Compound & Symmetry & Theory & Formation enthalpy [eV per atom] \\
\hline
InGaSe2 & #187 & PBE+D3(BJ) & -0.50 \\